DFT results

G0W0 with spin-orbit coupling gives Ag1 S2 Sc1 (P63mc) a theoretical energy band gap of 2.3 eV.
r2SCAN, of the electrons alone gives Cs1 Cu1 Mg1 S2 (I-4m2) a birefringence magnitude of 0.145 and an optical refractive index of 2.139.
DFT-r2SCAN gives Au1 In1 (P63/mmc) a formation energy of -0.3 eV atom⁻¹. As measured, Au1 In1 (phase not stated) has a formation enthalpy of -10.8 kcal/mol, or -0.234 eV/atom (298.15 K).
DFT-PBE gives Zr3Os2Pt (P-3m1) a V/N of 18 Å³ per atom.
DFT-r2SCAN predicts that Al3 Au2 Hf3 Ir1 (P-6) has a formation energy of -0.8 eV atom⁻¹.
DFT-r2SCAN predicts that Br1 Cl1 Cs2 F8 (Immm) has a mass density of 3.86 g/cm3, an energy relative to competing phases of 23 meV per atom and an E_coh of 2.57 eV atom⁻¹.
DFT-r2SCAN predicts that B2O3-II has a magnetic moment per atom of 0.0 Bohr magnetons per atom.
a learned potential, quasi-harmonic to first order, on a structure that the potential relaxed and DFT didn't gives As1 Co1 (Pnma) an αL (directional avg., 300 K, ML potential) of 11.8 10⁻⁶/K, a thermodynamic Grüneisen parameter at 300 K computed with a machine-learned interatomic potential of 1.87, an αV KT (300 K, ML potential) of 5.41 MPa/K, a linear thermal expansion coefficient along the a axis at 300 K from a machine-learning potential of 5.3 10⁻⁶/K, a linear thermal expansion coefficient along the b axis at 300 K from a machine-learned potential of 11.1 10⁻⁶/K and a coefficient of linear thermal expansion parallel to c at 300 K (machine learning force field) of 19.1 10⁻⁶/K.